Simulation summary

| Formula | System | Theory | Remark | Result |
|---|---|---|---|---|
| gaseous AlH(OSiMe3) | name: hydrido(trimethylsiloxo)aluminium | ωB97X-D3(BJ) | - | Hirshfeld charge on the Al atom 0.41 e; Hirshfeld charge on the lone H on the central Al -0.15 e; Hirshfeld charge on the trimethylsiloxo ligand -0.26 e; Hirshfeld spin population on the Al atom 0.79; Hirshfeld spin population on the lone H on the central Al 0.14; Hirshfeld spin population on the trimethylsiloxo ligand 0.08 |
| atomic N adsorbed on bare Ni(111) | coverage 1.20 per nm² | vdW-DF2 | - | shortest bond from adsorbate N to surface Ni 1.78 Å |
| clean gold (111) surface | ordered monolayer of the phosphonic acid C8H19O3P (R-PO(OH)2 → RPO3H* + ½ H2, R = octyl), 3.92 molecules/nm², 2 per cell | rev-vdW-DF2 | this kind of calculation missed its lab check; such tilts were far too large; without the herringbone reconstruction | mean tilt of the tails from the surface normal 45 degrees |
| an extra Li atom in amorphous SiO2 | charge +1, Fermi level at mid-gap, mean over cells' lowest sites | DFT (r2SCAN) | not checked against measurements; a learned potential made the glass | solution energy (against bulk Li) -1.76 eV; solution energy (against a free Li atom) -3.34 eV |
| gas-phase reaction Zr(OMe)4 + H2S → Zr(OMe)3(SH) + MeOH | - | PBE0-D3(BJ) | not checked against measurements | reaction enthalpy at 298 K 29.0 kJ/mol; reaction entropy at 298 K and 1 bar 26 J/(mol K) |
| ligand-exchange equilibrium [SiF(OH)<sub>4</sub>]⁻ + HF ⇌ [SiF<sub>2</sub>(OH)<sub>3</sub>]⁻ + H<sub>2</sub>O in water | - | ωB97M-V/C-PCM//B3LYP-D4 with no outer waters | not checked against measurements, and ωB97M-V/SMD's mean absolute error on binding constants is 8.1 log units | log10 of the equilibrium constant at 25 °C 11.5 |
| ligand substitution [Cd(H<sub>2</sub>O)<sub>7</sub>]²⁺ + C<sub>2</sub>H<sub>7</sub>NO ⇄ [Cd(C<sub>2</sub>H<sub>7</sub>NO)(H<sub>2</sub>O)<sub>4</sub>]²⁺ + 3 H<sub>2</sub>O in aqueous medium | ligand, in any protonation state: ethanolamine | ωB97M-V/SMD//B3LYP-D4 with 12 explicit outer waters plus a DLPNO-CCSD(T) correction found without them | the same calculation in ωB97M-V/SMD missed its lab check; the method's mean absolute error on like measurements is 2.3 log units | log10 of the binding constant at 25 °C 6.0 |
| amorphous Ta2O5 with 4.7 OH per nm² | reaction MoCl5 → MoCl4* + Cl* at a full inhibitor layer of acetylacetone (enol) (bound by Hacac + OH* → C5H7O2* + H2O; 3.1 per nm²), 1.27 nm² cell, gas at 10 Pa | transition-state theory on r2SCAN+rVV10 | not checked against measurements; a product has no bond to the surface, and might desorb; a surface atom is drawn up, over an unknown barrier; from a constrained structure, not a true saddle; one patch of a glass that a learned potential made; other bonds change too; the product can fall back, so it assumes a further step that takes 1 s; the slab has a lower form; with estimated vibrations | log10 of the net rate per site in s⁻¹, ignoring competing reactions (250 °C) 3.8; log10 of the net rate per site in s⁻¹, ignoring competing reactions (400 °C) 3.1; log10 of the net rate per site in s⁻¹, ignoring competing reactions (550 °C) 1.4 |